Task: estimate the rev-vdW-DF2 result for Pt-site S in free-standing 1T-PtS2 single layer (remark: not checked against measurements).
Answer: formation energy when neutral (from α-S and fcc Pt) 2.30 eV, formation energy in charge state 0 with the chemical potentials at the Pt-rich limit 2.79 eV and formation energy in charge state 0 with the chemical potentials at the S-rich limit 1.30 eV

Task: estimate the HSE06 hybrid DFT result for Sm-substituted m-phase HfO2 (P21/c) with a Sm cation fraction of 12.5% and a compensating O-vacancy fraction of 3.12% (zero stress, one Hf28Sm4O62 special quasirandom structure (SQS)) (remark: not checked against measurements).
Answer: tr(ε∞)/3 4.19

Task: estimate the ωB97M-V/SMD//B3LYP-D4 with no outer waters result for the aqueous conversion of [Fe(NO2)(H2O)5]²⁺ (pentagonal bipyramidal, sextet, ligand bound by 2 O) to [Fe(NO2)(H2O)5]²⁺ (octahedral, sextet, ligand bound by 1 N) (ligand, in any protonation state: nitrite) (remark: not checked against measurements).
Answer: standard Gibbs energy change at 25 °C 21.2 kJ/mol

Task: estimate the r2SCAN meta-GGA result for a Ga atom (bonded to 4 O; 3.05 Å from the defect) at an O vacancy (charge +2; the missing O was bonded to 3 Ga; nearest metals Ga at 2.0 Å, Ga at 2.1 Å, Ga at 2.7 Å, Ga at 3.0 Å and Ga at 3.0 Å) in Ga2O3 in the amorphous phase (remark: not checked against measurements; a learned potential made the glass; without the cell's charged background, about 0.2 eV higher per unit of positive charge; with the core hole its sign may differ).
Answer: Ga 1s BE shift (initial state only) vs. mean Ga BE of the defect-free film -0.19 eV and initial-state ΔBE(Ga 1s) vs. the same atom without the defect -0.09 eV

Q: What does HSE06 hybrid DFT give for a-InGaZnO4 containing one V_O (average of 5 O sites with 2 In, 1 Ga and 1 Zn as nearest neighbors) (remark: a learned potential made the glass; not checked against measurements; the RPA puts such levels lower in energy; some of its traps are shallow in r2SCAN, and may ionise in a larger cell)?
A: The transition level (+2/0) below Ec is -0.04 eV, the CTL (+2/0) depth from the CBM, including any downhill hop at each charge is -0.25 eV and the thermodynamic +2/0 transition level measured down from the CBM, both charges on a single site is 0.20 eV.

Q: What does HSE06 hybrid DFT give for Mo_i in baddeleyite-type HfO2 (ground-state configuration in each charge state) (remark: the supercell may bias an open shell's anisotropy; not checked against measurements)?
A: The formation energy relative to the unstrained crystal at -1.5% hydrostatic volume strain, charge +1, Fermi energy at the valence band edge is 302 meV, the formation energy relative to the unstrained crystal at +1.5% hydrostatic volume strain, charge +1, Fermi energy at the valence band edge is -288 meV, the formation energy at -2% (001) biaxial strain relative to the unstrained crystal, charge state +1, Fermi level at the valence band maximum is 114 meV, the formation energy at +2% (001) biaxial strain relative to the unstrained crystal, charge state +1, Fermi level at the valence band maximum is -180 meV, the strain-induced shift in formation energy for charge state q = +1 with EF at the valence band maximum, uniaxial stress along [100], ε = -1% is 77 meV and the strain-induced shift in formation energy for charge state q = +1 with EF at the valence band maximum, uniaxial stress along [100], ε = +1% is -71 meV.

Task: estimate the PBE0-D3(BJ)//ωB97X-D3(BJ) result for the ionizing collision of an electron with a free OsBr2 molecule producing OsBr + Br⁺ + 2e (remark: not checked against measurements; includes a large, rough spin-orbit shift).
Answer: thermodynamic threshold (T = 0 K) 15.33 eV

Q: What does r2SCAN+rVV10 give for the band of the torsion of OH2 bonded to Zn (mixed with the bend of OH bonded to Zn; 4 modes per cell) on hydroxylated wurtzite ZnO(10-10) slab bearing 3.0 terminal OH groups, 3.0 bridging OH groups and 3.0 H2O molecules per square nanometer (slab model with a cell area of 1.3 nm²)?
A: The band composition (share of the assigned motion) is 77 %.

Task: estimate the ωB97M-V/C-PCM//B3LYP-D4 result for the aqueous cleavage of the Si-O bond of SiH(OH)2-OSiH3 (a cluster model of hydrogen silsesquioxane) by acid hydrolysis with H3O⁺ (3 extra explicit H2O, [etchant] = 1 M, associative pathway) (remark: this method missed its lab check; probably too high, as the hydronium must stay beside the bond).
Answer: G(reactant complex) − G(separated reactants) at 25 °C 37.8 kJ/mol, ΔG at 25 °C from the separated reactants to the first transition state (Si–O bond formation with hydrogen transfer) 82.6 kJ/mol, ΔG of the adduct intermediate with respect to the separate reactants at 25 °C 75.4 kJ/mol, G(TS2) − G(separated reactants) for Si–O bond breaking with H transfer at 25 °C 80.7 kJ/mol and free energy of the product complex with respect to the isolated reactants at 25 °C 49.7 kJ/mol

Task: estimate the optB88-vdW//rev-vdW-DF2 result for CH3OH_ads on rhodium (211) (remark: the same calculation in rev-vdW-DF2 missed its lab check on binding energies).
Answer: harmonic Gibbs free energy of adsorption at 10 Pa and 200 °C 0.30 eV, harmonic Gibbs free energy of adsorption at 10 Pa and 300 °C 0.53 eV and harmonic Gibbs free energy of adsorption at 10 Pa and 400 °C 0.76 eV

Q: What does r2SCAN+rVV10 give for polar orthorhombic Hf0.5Zr0.5O2 (space group 29) with cation-site Y at 12.5% and compensating O vacancies on 3.12% of the O sublattice (zero stress, one Hf14Zr14Y4O62 special quasirandom structure (SQS))?
A: The average Z*_Born(Y) is 3.95 e, the average Z*_Born(Hf) is 5.16 e, the average Z*_Born(Zr) is 5.27 e and the average Z*_Born(O) is -2.61 e.

Q: What does transition-state theory on r2SCAN+rVV10 (no better than guessing on published processes) give for the initial uptake of tricarbonyl(trimethylenemethane)ruthenium after the inhibitor benzaldehyde (100 Pa; a layer with a one-molecule gap in each cell wherever it stays) on clean ruthenium (0001) versus OH-terminated amorphous SiO2 (4.1 OH/nm²) (at 10 Pa precursor) (remark: this method missed its lab check on sticking probabilities; first steps on ideal surfaces, not a film's selectivity; one patch of a glass that a learned potential made; the reference surface relaxed to a lower form; the slab has a lower form; this approach missed its lab check on selectivity; uptake on Ru(0001) may be too high)?
A: The log10 of the Ru(0001)/SiO2 uptake rate ratio at 150 °C is 6.8.

Task: estimate the r2SCAN-D4//ωB97X-D3(BJ) result for the gas-phase ion-pair formation e⁻ + TaOF → TaF⁺ + O⁻ + e⁻ (remark: not checked against measurements).
Answer: thermodynamic threshold (T = 0 K) 14.12 eV

Q: What does r2SCAN+rVV10 give for SiMe4 adsorbed on bare AlN(10-10) (coverage 1.08 per nm², intact) (remark: not checked against measurements; at best metastable, as a reacted form is lower in r2SCAN+rVV10)?
A: The E_ads (negative for stable adsorption) is -0.98 eV.

Task: estimate the PBEsol on r2SCAN+rVV10 geometries result for Si-for-Hf substitution at the (010)-plane 180° ferroelectric domain wall in o-phase (Pca2_1) HfO2 (with the tetragonal pattern kept and the polar layers in register, at -1% biaxial strain across the polar axis, charge 0, defect at (0, 0, 0) of the non-polar parent's cell, one defect per 53 Å² of wall, wall moving with oxygen staying in its cation tetrahedron) (remark: not checked against measurements).
Answer: intrinsic domain-wall motion barrier (no defect) for the same wall area 0.182 eV

Q: What does DLPNO-CCSD(T)/CBS//B3LYP-D4 plus ωB97M-V/SMD solvation with no outer waters and a literature proton hydration energy give for the aqueous equilibrium [SbF2(OH)(H2O)2] ⇌ [SbF2(OH)2]⁻ + H2O + H⁺ (remark: the same calculation in ωB97M-V/SMD missed its lab check; the method's mean absolute error on like measurements is 4.4 log units)?
A: The pKa (25 °C) is 4.4.

Q: What does PBE0-D3(BJ)/SMD//B3LYP-D4 give for the aqueous cleavage of the Si-O bond of SiF2-O in the ring SiF2O(SiH2O)3 (a cluster model of SiO2) by acid hydrolysis with H3O⁺ (3 extra explicit H2O, [etchant] = 1 M, associative pathway) (remark: this method missed its lab check; probably too high, as the hydronium must stay beside the bond)?
A: The activation free energy at 25 °C (largest rise from the reactants or any earlier minimum) is 79.9 kJ/mol and the log10 of the pseudo-first-order Eyring rate constant per bond in s⁻¹ at 25 °C and 1 mol/L etchant is -1.2.

Q: What does DD-RSH-CAM give for Ba_Si in Si (remark: not converged with the cell's size)?
A: The zero-phonon line (ZPL) for electron capture at q = +1 is 0.66 eV.

Q: What does r2SCAN+rVV10 on rescaled rev-vdW-DF2 geometries give for Ga substituting for one Al atom at a depth of 5.3 Å in Al-terminated Al3Ta(110) (remark: the same calculation in rev-vdW-DF2 missed its lab check on pure metals)?
A: The substitution energy of Ga for Al (Ga referenced to gas-phase GaH3 minus 3/2 H2, Al to solid Al) is -1.34 eV.

Task: estimate the r2SCAN meta-GGA result for a Zn atom (with a share of the trapped electrons; neighbours O at 1.95 and 1.96 Å; H at 2.00 Å; nearest metal Zn at 2.46 Å; 1.44 Å from the defect) at an O vacancy holding one H (charge -1; as H on metal; the missing O was bonded to 4 Zn; nearest metals Zn at 1.4 Å, Zn at 1.6 Å, Zn at 1.8 Å, Zn at 2.2 Å and Zn at 3.6 Å) in amorphous Ga-Zn oxide (Ga:Zn = 1:5) (remark: such values missed their lab check; a learned potential made the glass; metals trap two of the electrons, and in HSE06 such forms are almost never as stable as charge +1).
Answer: ⁶⁷Zn NMR quadrupolar coupling parameter C_Q 29.7 MHz and EFG tensor asymmetry 0.56

Task: estimate the r2SCAN+rVV10 result for one Kr atom in hydrogenated amorphous carbon (a-C:H) with 36% H (modelled as C96H54) (at one cell's lowest site, centred 2.65 Å from the nearest atom of the undisturbed glass, closest contact Kr to H 2.71 Å, at rest) (remark: the glass is a bond-switching model).
Answer: Bader charge on Kr 0.00 e, max. atomic displ. (host atoms) 0.06 Å and glass deformation energy E_def 0.01 eV

Q: What does transition-state theory on rev-vdW-DF2//r2SCAN+rVV10 give for the reaction [C2H3O2]* + Hf(OtBu)4 → OtBu* + [C2H3O2]Hf(OtBu)3 (Hf(OtBu)4 = tetrakis(tert-butoxo)hafnium) at a full inhibitor layer of acetic acid (bound by AcOH + OH* → C2H3O2* + H2O; 3.4 per nm²) on amorphous SiO2 with 4.1×10¹⁴ OH/cm² (1.45 nm² slab cell, gas phase at 10 Pa) (remark: not checked against measurements; an unconfirmed saddle; one patch of a glass that a learned potential made; the slab has a lower form; with estimated vibrations)?
A: The log10 of the rate constant from the adsorbed state in s⁻¹ at 250 °C is 0.9.

Q: What does transition-state theory on optB88-vdW//r2SCAN+rVV10 give for tricarbonyl(cycloheptatriene)molybdenum adsorbed on clean Ru(0001) (1.01 nm² slab cell, gas phase at 10 Pa) (remark: not checked against measurements; the adsorbed molecule has a nearly broken bond)?
A: The log10(equilibrium coverage) of the molecularly adsorbed species at 250 °C, as a fraction of sites and with reactions neglected is 0.0.

Task: estimate the RPBE//rev-vdW-DF2 result for cleavage of hydrogen from surface-bound CH4, with CH3 and H both staying adsorbed, on NiSi2(111) terminated by silicon.
Answer: intrinsic activation energy of the surface step, from the adsorbed reactant 1.86 eV and transition-state level on the energy profile, with the gas-phase reactant as zero 1.91 eV

Task: estimate the optB88-vdW//rev-vdW-DF2 result for cleavage of hydrogen from surface-bound CH3CHCH2, with CH3CHCH and H both staying adsorbed, on RuAl(100) terminated by aluminum (remark: the same calculation in rev-vdW-DF2 missed its lab check).
Answer: intrinsic activation energy of the surface step, from the adsorbed reactant 1.26 eV and transition-state level on the energy profile, with the gas-phase reactant as zero 0.30 eV

Task: estimate the rev-vdW-DF2 result for dissociation of adsorbed H2 into 2 adsorbed H atoms on Ir(111) at a F precoverage of 13.6 nm⁻² (periodic surface cell of 1.03 square nanometres).
Answer: transition-state H–H bond length for the bond being broken 2.00 Å, modulus of the imaginary harmonic frequency of the transition structure on a rigid slab 640 cm-1, net Bader charge of the adsorbate at the transition state 0.09 e and ZPE correction to the forward barrier -0.05 eV

Q: What does HSE06 hybrid DFT give for carbon incorporated in place of oxygen in an orthorhombic Hf0.5Zr0.5O2 thin-film stack contacted on both sides by TiN(111) (1.4 Å from the terminating plane of the electrode at interface 1, local bonding 3 Ti + 1 Zr, density per area 6.3×10¹³ cm⁻²) (remark: one site in one model; the defect moves or rebonds away from this site; the oxide holds a little charge at the Fermi level; run without spin; only its sign was checked against measurements)?
A: The ΔSBH for electrons (positive = increase in effective work function) is 0.00 eV.

Q: What does r2SCAN+rVV10 give for NH2 adsorbed on the clean β-Mo2N(001) surface (coverage 0.69 × 10¹⁴ cm⁻², molecular state) (remark: the surface is metastable, as it has a lower form)?
A: The surface deformation energy is 0.34 eV, the adsorbate deformation energy is 0.03 eV, the ΔE_int of the deformed adsorbate and slab is -3.86 eV, the nonlocal dispersion component of E_ads is -0.17 eV, the zero-point vibrational energy difference upon adsorption is 0.20 eV and the maximum harmonic frequency of the adsorbate is 3541 cm-1.

Q: What does ωB97M-V//ωB97X-D3(BJ) give for the gas-phase dissociation Ru(EtCp)(CO)⁻ → Ru(CO)⁻ + EtCp (remark: not checked against measurements)?
A: The E_diss at 0 K is 3.73 eV.

Q: What does a mean-field microkinetic model on r2SCAN+rVV10//rev-vdW-DF2 (worse than guessing on published processes) give for thermal ALD of Cu on Cu(111) from Cu(dmap)2, then Zn(C2H5)2 (doses: 10 Pa for 2 s then 100 Pa for 10 s, with 5 s purges, dmap: 1-dimethylamino-2-propoxide) (remark: this model missed its lab check; the precursor already loosens a ligand as it lands; the model has no sink for the precursor's carbon, so any that stays limits growth; unlimited, CVD-like growth from an endless supply of gas, off the film's composition, with solid C favoured; the co-reactant alone keeps depositing its own metal; the outcome rests on a by-product's vapour pressure, which is very unsure)?
A: The net areal density of Cu atoms added per cycle at 300 °C is 82000 atoms/nm² and the net areal density of Cu atoms added per cycle at 400 °C is 120000 atoms/nm².

Task: estimate the r2SCAN meta-GGA result for an O atom (bonded to 4 In; 3.20 Å from the defect) at interstitial H (charge +1; as a hydroxyl; nearest metals In at 2.5 Å, In at 2.7 Å, In at 2.8 Å, In at 2.8 Å and In at 2.9 Å) in amorphous In-Zn-O with In:Zn = 5:1 (remark: such values missed their lab check; a learned potential made the glass).
Answer: C_Q (e²qQ/h) of ¹⁷O -1.32 MHz and EFG tensor asymmetry 0.61

Q: What does r2SCAN meta-GGA give for InGaZnO4 (space group R3m) with 6.25% Hf substitution on the Ga sublattice (7.7×10²⁰ cm⁻³) (Ga and Zn on separate crystal planes, periodically arranged neutral dopants, cell fixed to the undoped r2SCAN one, spin-orbit interaction omitted) (remark: not checked against measurements)?
A: The Fermi energy EF above the conduction-band minimum (CBM) is 0.977 eV.